| compound | space group | case | expt. | theory | remark | result |
|---|---|---|---|---|---|---|
| Co-Pt-Pd compound CoPt$_2$Pd | R$\bar{3}$m | (11$\bar{2}$0) face, d$_{slab}$ = 5.4 Å | - | HSE12 | - | total magnetic moment per atom 0.91 μB per atom |
| Y$_2$S$_3$ (yttrium sulfide) | Pnma | point defect $\mathrm{As_{S}}$ (5-fold site), with 4.17% arsenic | - | r2SCAN+D3(BJ)-ATM | - | net spin magnetisation per cell 1 μB; maximum local spin moment 0.452 μB |
| W-Co-Cu-Ni compound W$_2$Co$_3$CuNi$_2$ | C2 | - | - | LAK | - | computed E$_{gap}$ 0.00 eV |
| Ag2In2SSe3 | C2 | - | - | DFT (r2SCAN) | - | electron effective mass m* 0.08 m0 |
| Rh2CoSn | I4/mmm | (100) surface, 8.0 Å film | - | MS1 | - | total magnetic moment per atom 0.59 μB per atom |
| ThCr2Si2-type Co$_2$RbSe$_2$ | - | (101) face, d$_{slab}$ = 11.0 Å | - | HSE03 | doubtful | computed E$_{gap}$ 0.57 eV |
| LaYPt2 | Amm2 | Zr substituting for La, 1 in 6 | - | r2SCAN+D3(BJ)-ATM | - | density of states within about 0.4 eV of the Fermi energy 0.655 states/eV per atom |
| Nb-Mo-Cu-Al compound NbMoCuAl$_3$ | P6$_3$mc | - | - | hybrid DFT (HSE06) | doubtful: it includes the strain energy of another functional's geometry | ΔH$_f$ -0.36 eV per atom |
| L12 PdCu3 | Pm-3m | (311) surface, 5.5 Å film | bulk PdCu3 (Fm-3m): band gap = 0 eV (a metal, no gap) | HISS | - | computed E$_{gap}$ 0.00 eV |
| Sr-La-Bi compound SrLa$_2$Bi$_9$ | P4/mmm | point defect $\mathrm{v_{Bi}}^{×}$ (site 3 of 4), 24 atoms per supercell, pure elements as reference | - | MACE-MPA-0 (machine-learned potential) | - | E$_{form}$ 0.55 eV |
| KScTi2O6 | C2/c | Sn substituting for Sc, 1 in 4 | - | r2SCAN0 | - | computed largest energy gap near the Fermi level 2.751 eV; computed energy of the lowest unoccupied state relative to the highest occupied state 2.529 eV; net spin magnetisation per cell 1 μB; maximum local spin moment 0.150 μB |
| Mg2YBiO6 | R3 | neutral Y-on-Mg antisite (site 1 of 2), 40-atom cell, from the pure elements | - | DFT (PBEsol) | - | E$_{form}$ -2.02 eV |
| Hf$_2$Mo$_3$Si (hafnium molybdenum silicide) | P6$_3$/mmc | - | - | DFT (r2SCAN) | - | density of states within about 0.4 eV of the Fermi energy 0.677 states/eV per atom |
| Cl$_2$N$_2$S$_3$ | P2$_1$ | 2D sheet, thickness of 2 layers | - | r2SCAN+D4 | - | harmonic mean of the directional hole effective masses 1.924 m0 |
| Hf-Mn-Rh compound Hf$_5$MnRh$_4$ | P4/mmm | (101) face, d$_{slab}$ = 9.4 Å | - | DFT (r2SCAN) | doubtful | density of states within about 0.2 eV of the Fermi energy 0.847 states/eV per atom |
| VAl12 | Im-3 | Hg substituting for Al, 1 in 24 | - | HSE12s+SOC | - | density of states within about 0.4 eV of the Fermi energy 0.419 states/eV per atom |